Zn$_2$HfO$_4$ (C2/m); B3LYP; magnetic moment: 0.0 μ_B/atom
NaGd$_2$Te$_3$ (C2/m); r²SCAN; compression modulus: 43 GPa
olivine-type Ca$_2$GeS$_4$, (100) facet; r2SCAN+rVV10; surface energy γ: 0.7 J m⁻²
InTaSe$_2$ (P-6m2); r2SCAN+rVV10; mass per unit volume: 8.07 g/cc; E$_{compound}$ − E$_{competing}$ phases: -17 meV atom⁻¹; cohesion energy: 4.84 eV atom⁻¹; N(E$_F$): 0.36 per eV per atom
CuCd$_2$InS$_4$ (I-42m); PBEsol; enthalpy of formation: -0.6 eV atom⁻¹
ZnScGaO4 (P4322); r2SCAN+rVV10; enthalpy of formation: -2.6 eV atom⁻¹
NaAgV$_2$O$_4$F$_4$ (P2/c); r²SCAN; modulus of rigidity (G): 24 GPa; elastic modulus (E): 63 GPa
half-Heusler LuPdSb; r²SCAN; κ$_L$ along the highest-κ direction at 300 K (r2SCAN, BTE): 7.79 W/(m K)
Ba$_3$TiO$_5$ (I4/mcm); r2SCAN0; magnetic moment: 0.0 μ_B/atom
PrAuSb$_2$ (P4/nmm); optB86b-vdW; enthalpy of formation: -0.7 eV atom⁻¹
YTa7O19 (P-6c2); MPB, on r2SCAN with the gap of HSE06; smallest centre-to-centre separation of a waveguide pair at λ = 450 nm: 641 nm
ScGe$_2$ (Cmmm); r2SCAN, for the best-conducting or the mean polarisation (remark: above a zero of ε1 at 1.10 eV that is too damped to count); energy of the lowest-lying plasmon mode for the most conducting or the mean polarization: 16.55 eV
CeNiAl (P-62m); r²SCAN; mass per unit volume: 6.84 g/cc; E$_{compound}$ − E$_{competing}$ phases: -31 meV atom⁻¹; cohesion energy: 4.62 eV atom⁻¹; N(E$_F$): 0.64 per eV per atom
thortveitite-type In$_2$Si$_2$O$_7$; r2SCAN+rVV10; mass per unit volume: 5.05 g/cc; E$_{compound}$ − E$_{competing}$ phases: -27 meV atom⁻¹; cohesion energy: 5.73 eV atom⁻¹; vs measured: density 5112 kg/m³, or 5.112 g/cm³
ordered Hg$_{0.2}$Cd$_{0.8}$Te (R3m); r2SCAN's bands fitted to HSE06's (with spin-orbit coupling); HSE06+SOC band gap of the bands used: 0.85 eV
LiTl$_3$Mo$_2$O$_8$ (P6$_3$mc); G0W0 from r2SCAN; calculated direct–fundamental quasiparticle gap difference (G₀W₀, electron–hole interaction neglected): 0.09 eV